non-crystalline In–Ga–Zn oxide with [In]:[Ga]:[Zn] = 2:3:1, Ga atom (bonded to 4 O at 1.80 to 1.92 Å) (the higher in coupling of 2 such), undefected host, quenched structure no. 3 / DFT (r2SCAN) (remark: such values missed their lab check; a learned potential made the glass) / NQCC C_Q for Ga-71 22.5 MHz / quadrupole asymmetry parameter η 0.31
non-crystalline In–Ga–Zn oxide with [In]:[Ga]:[Zn] = 2:1:2, Ga atom (bonded to 5 O; 2.54 Å from the defect) at interstitial H (charge +1; as a hydroxyl; nearest metals Zn at 2.5 Å, Ga at 2.5 Å, Zn at 2.5 Å, In at 2.7 Å and In at 2.7 Å) / DFT (r2SCAN) (remark: such values missed their lab check; a learned potential made the glass; includes a lasting rearrangement of the glass) / NQCC C_Q for Ga-71 -20.9 MHz / quadrupole asymmetry parameter η 0.56
amorphous ternary oxide containing indium and gallium in a mole ratio of 1 to 5, Ga atom (bonded to 4 O; 3.21 Å from the defect) at an O vacancy with one H 4.1 Å away (charge +1; as H on metal; the missing O was bonded to 3 Ga; the metals nearest to the vacant site are Ga at 2.2 Å, Ga at 2.6 Å, Ga at 2.9 Å, Ga at 3.1 Å and Ga at 3.1 Å) / HSE06 on r2SCAN geometries (remark: such values missed their lab check; a learned potential made the glass) / NQCC C_Q for Ga-71 16.0 MHz
amorphous ternary oxide containing gallium and zinc in a mole ratio of 5 to 1, Ga atom (bonded to 4 O; 3.50 Å from the defect) at an O vacancy holding one H (charge +1; as H on metal; the missing O was bonded to 3 Ga; nearest metals Ga at 1.9 Å, Ga at 2.0 Å, Ga at 2.1 Å, Ga at 3.0 Å and Ga at 3.5 Å) / LAK on r2SCAN geometries (remark: such values missed their lab check; a learned potential made the glass) / NQCC C_Q for Ga-71 -18.0 MHz
amorphous In-Ga oxide (In:Ga = 1:2), Ga atom (bonded to 4 O at 1.84 to 1.88 Å) (the lower in coupling of 2 such), defect-free, quenched sample 8 / DFT (r2SCAN) (remark: such values missed their lab check; a learned potential made the glass) / NQCC C_Q for Ga-71 -8.3 MHz / quadrupole asymmetry parameter η 0.68
non-crystalline In–Ga–Zn oxide with [In]:[Ga]:[Zn] = 1:4:1, Ga atom (bonded to 4 O; 3.09 Å from the defect) at an O vacancy holding one H (charge +1; as H on metal; the missing O was bonded to 1 In, 1 Ga and 2 Zn; nearest metals Zn at 1.9 Å, Zn at 1.9 Å, In at 2.2 Å, Ga at 2.5 Å and Ga at 3.6 Å) / HSE06 on r2SCAN geometries (remark: such values missed their lab check; a learned potential made the glass) / NQCC C_Q for Ga-71 11.8 MHz
amorphous ternary oxide containing indium and gallium in a mole ratio of 2 to 1, Ga atom (bonded to 4 O; 3.54 Å from the defect) at an O vacancy holding two H (charge 0; as two H on metals; the missing O was bonded to 2 In and 1 Ga; nearest metals Ga at 1.9 Å, In at 2.0 Å, In at 2.1 Å, In at 3.4 Å and In at 3.8 Å) / LAK on r2SCAN geometries (remark: such values missed their lab check; a learned potential made the glass; the structure isn't a minimum in HSE06; includes a lasting rearrangement of the glass; the sign means little, as η is near 1) / NQCC C_Q for Ga-71 -18.5 MHz
non-crystalline In–Ga–Zn oxide with [In]:[Ga]:[Zn] = 1:1:4, Ga atom (bonded to 4 O; 2.94 Å from the defect) at an O vacancy (charge +2; the missing O was bonded to 1 Ga and 2 Zn; nearest metals Zn at 2.1 Å, Zn at 2.3 Å, Ga at 2.9 Å, Zn at 3.1 Å and Zn at 3.2 Å) / HSE06 on r2SCAN geometries (remark: such values missed their lab check; a learned potential made the glass) / NQCC C_Q for Ga-71 29.2 MHz
non-crystalline In–Ga–Zn oxide with [In]:[Ga]:[Zn] = 3:1:1, Ga atom (with a share of the trapped electrons; neighbours O at 1.82, 1.87 and 1.94 Å; nearest metal In at 2.59 Å; 2.11 Å from the defect) at an O vacancy holding one H (charge -1; as H on metal; the missing O was bonded to 2 In, 1 Ga and 1 Zn; nearest metals Zn at 2.0 Å, Ga at 2.1 Å, In at 2.3 Å, In at 2.5 Å and In at 3.2 Å) / HSE06 on r2SCAN geometries (remark: such values missed their lab check; a learned potential made the glass; it may ionize in a larger cell; metals trap two of the electrons, and in HSE06 such forms are almost never as stable as charge +1) / NQCC C_Q for Ga-71 27.4 MHz / quadrupole asymmetry parameter η 0.20
amorphous Ga-Zn oxide (Ga:Zn = 1:1), Ga atom (bonded to 4 O at 1.81 to 1.88 Å) (the higher in coupling of 2 such), defect-free, quenched sample 7 / HSE06 on r2SCAN geometries (remark: such values missed their lab check; a learned potential made the glass) / NQCC C_Q for Ga-71 17.0 MHz
non-crystalline In–Ga–Zn oxide with [In]:[Ga]:[Zn] = 3:2:1, Ga atom (bonded to 5 O; 2.94 Å from the defect) at interstitial H (charge -1; as H on metal; nearest metals In at 1.9 Å, In at 2.2 Å, In at 2.7 Å, In at 2.8 Å and Ga at 2.9 Å) / HSE06 on r2SCAN geometries (remark: such values missed their lab check; a learned potential made the glass; usually not the lowest form at this charge) / NQCC C_Q for Ga-71 15.0 MHz
InGaZnO₄ quenched into the amorphous state at 3 K ps⁻¹, Ga atom (bonded to 4 O at 1.81 to 1.88 Å) (the 3rd highest in coupling of 3 such), undefected host, quenched structure no. 6 / HSE06 on r2SCAN geometries (remark: such values missed their lab check; a learned potential made the glass) / NQCC C_Q for Ga-71 -16.0 MHz
amorphous ternary oxide containing gallium and zinc in a mole ratio of 1 to 2, Ga atom (bonded to 4 O at 1.82 to 1.95 Å), undefected host, quenched structure no. 6 / DFT (r2SCAN) (remark: such values missed their lab check; a learned potential made the glass) / NQCC C_Q for Ga-71 21.6 MHz / quadrupole asymmetry parameter η 0.79
amorphous ternary oxide containing indium and gallium in a mole ratio of 1 to 1, Ga atom (bonded to 4 O; 2.34 Å from the defect) at two interstitial H from a split H2 (charge 0; as one H on metal and a hydroxyl; the metals nearest to either H are In at 1.8 Å, Ga at 2.3 Å, In at 2.7 Å, In at 2.7 Å and In at 2.8 Å) / LAK on r2SCAN geometries (remark: such values missed their lab check; a learned potential made the glass) / NQCC C_Q for Ga-71 21.1 MHz
non-crystalline In–Ga–Zn oxide with [In]:[Ga]:[Zn] = 1:3:2, Ga atom (neighbours O at 1.81, 1.83, 1.91 and 1.95 Å; nearest metal Zn at 2.96 Å; 3.86 Å from the defect) at interstitial H (charge +1; as a hydroxyl; nearest metals Ga at 2.3 Å, Ga at 2.4 Å, Zn at 2.5 Å, Zn at 2.9 Å and Ga at 3.1 Å) / LAK on r2SCAN geometries (remark: such values missed their lab check; a learned potential made the glass; includes a lasting rearrangement of the glass; the sign means little, as η is near 1) / NQCC C_Q for Ga-71 -21.0 MHz / quadrupole asymmetry parameter η 0.95
amorphous Ga2O3, Ga atom (bonded to 4 O at 1.81 to 1.90 Å), defect-free, quenched sample 5 / HSE06 on r2SCAN geometries (remark: such values missed their lab check; a learned potential made the glass) / NQCC C_Q for Ga-71 -25.7 MHz
non-crystalline In–Ga–Zn oxide with [In]:[Ga]:[Zn] = 1:2:1, Ga atom (bonded to 4 O; 3.61 Å from the defect) at an O vacancy (charge 0; the missing O was bonded to 1 In and 2 Ga; nearest metals Ga at 1.5 Å, Ga at 1.8 Å, In at 2.9 Å, In at 2.9 Å and Zn at 3.2 Å) / DFT (r2SCAN) (remark: such values missed their lab check; a learned potential made the glass) / NQCC C_Q for Ga-71 16.3 MHz / quadrupole asymmetry parameter η 0.60
amorphous ternary oxide containing gallium and zinc in a mole ratio of 2 to 1, Ga atom (bonded to 4 O; 3.56 Å from the defect) at interstitial H (charge -1; as H on metal; nearest metals Ga at 1.5 Å, Zn at 2.4 Å, Ga at 2.5 Å, Ga at 2.9 Å and Ga at 3.3 Å) / HSE06 on r2SCAN geometries (remark: such values missed their lab check; a learned potential made the glass; usually not the lowest form at this charge; the sign means little, as η is near 1) / NQCC C_Q for Ga-71 -14.2 MHz
non-crystalline In–Ga–Zn oxide with [In]:[Ga]:[Zn] = 1:3:6, Ga atom (bonded to 4 O; 3.85 Å from the defect) at an O vacancy (charge +2; the missing O was bonded to 4 Zn; nearest metals Zn at 2.4 Å, Zn at 2.8 Å, Zn at 3.0 Å, Zn at 3.1 Å and Ga at 3.6 Å) / DFT (r2SCAN) (remark: such values missed their lab check; a learned potential made the glass; includes a lasting rearrangement of the glass) / NQCC C_Q for Ga-71 25.8 MHz / quadrupole asymmetry parameter η 0.55
non-crystalline In–Ga–Zn oxide with [In]:[Ga]:[Zn] = 1:1:2, Ga atom (bonded to 4 O at 1.82 to 1.87 Å), undefected host, quenched structure no. 7 / DFT (r2SCAN) (remark: such values missed their lab check; a learned potential made the glass) / NQCC C_Q for Ga-71 -7.1 MHz / quadrupole asymmetry parameter η 0.80